Computed values

We ran r2SCAN on HSE06 geometries on La on Al's site next to interstitial Cu in alpha-Al2O3 (R-3c) (charge 0, spin 1/2, about C1 symmetry, nucleus: O with 3 Al at 1.78 to 1.92 Å and 1 Cu at 1.95 Å, 1.95 Å from the atom with the most spin) (remark: this charge is never the stable one; in a test radical the isotropic part was over 25% off the all-electron value) and found that its isotropic ¹⁷O hyperfine coupling a is -173 MHz and its axial ¹⁷O hyperfine coupling b (A∥ = a + 2b) is -22.2 MHz.

We ran HSE06 on Ca on Zr's site next to Ta on Zr's site in monoclinic ZrO2 (P21/c) (charge -2, spin 1/2, about C1 symmetry, nucleus: O with 3 Zr at 2.10 to 2.31 Å and 1 Ta at 2.24 Å, 2.24 Å from the atom with the most spin) and found that its isotropic ¹⁷O hyperfine coupling a is 0.03 MHz, its axial ¹⁷O hyperfine coupling b (A∥ = a + 2b) is -3.74 MHz, its quadrupole coupling eQVzz/h of ¹⁷O is -1.09 MHz, its field-gradient asymmetry η is 0.75, its net spin on the atom (in its Voronoi cell) is 0.039 electrons and its net p spin on the atom (in its PAW sphere) is 0.007 electrons.

When Sr on Hf's site next to interstitial H in HfZrO4 (Pc) (polar orthorhombic phase, Hf and Zr in alternate (001) planes, charge 0, spin 1/2, about C1 symmetry, nucleus: O with 1 O at 2.08 Å, 2 Zr at 2.21 to 2.31 Å and 2 Hf at 2.23 to 2.24 Å, 2.08 Å from the atom with the most spin) is calculated with HSE06 (remark: this charge is never the stable one), the isotropic ¹⁷O hyperfine coupling a is -73.8 MHz, the axial ¹⁷O hyperfine coupling b (A∥ = a + 2b) is -58.9 MHz, the quadrupole coupling eQVzz/h of ¹⁷O is -5.38 MHz, the field-gradient asymmetry η is 0.32, the net spin on the atom (in its Voronoi cell) is 0.357 electrons and the net s spin on the atom (in its PAW sphere) is 0.011 electrons.

We ran HSE06 on Al on Ga's site next to Be on Ga's site in beta-Ga2O3 (C2/m) (charge 0, spin 1/2, on the Ga site with 4 O at a mean 1.84 Å and the Ga site with 6 O at a mean 2.00 Å, about C1 symmetry, nucleus: O with 1 Be at 2.01 Å and 2 Ga at 2.08 Å, with the most spin) and found that its isotropic ¹⁷O hyperfine coupling a is -51.3 MHz, its axial ¹⁷O hyperfine coupling b (A∥ = a + 2b) is -134 MHz, its quadrupole coupling eQVzz/h of ¹⁷O is -14.2 MHz, its field-gradient asymmetry η is 0.01, its net spin on the atom (in its Voronoi cell) is 0.919 electrons and its net s spin on the atom (in its PAW sphere) is 0.013 electrons.

When the hydrogen-tungsten pair (H_i–W_Hf) in monoclinic hafnium(IV) oxide (#14) (charge +1, spin 1, about C1 symmetry, nucleus: O with 1 W at 2.01 Å and 2 Hf at 2.07 to 2.16 Å, 2.01 Å from the atom with the most spin) is calculated with r2SCAN on HSE06 geometries (remark: in a test radical the isotropic part was over 25% off the all-electron value), the isotropic ¹⁷O hyperfine coupling a is -4.25 MHz and the axial ¹⁷O hyperfine coupling b (A∥ = a + 2b) is -2.65 MHz.

We ran HSE06 on the lithium-boron pair (Li_Mg–B_Mg) in magnesium monoxide (MgO) (charge +1, spin 1/2, about Cs symmetry, nucleus: O with 6 Mg at 2.08 to 2.14 Å, 2.89 Å from the atom with the most spin, mean of 2 alike) (remark: HSE06, which gave the structure, may spread the hole too far) and found that its isotropic ¹⁷O hyperfine coupling a is -2.84 MHz, its axial ¹⁷O hyperfine coupling b (A∥ = a + 2b) is -6.46 MHz, its quadrupole coupling eQVzz/h of ¹⁷O is -0.78 MHz, its field-gradient asymmetry η is 0.55, its net spin on the atom (in its Voronoi cell) is 0.036 electrons and its net s spin on the atom (in its PAW sphere) is 0.001 electrons.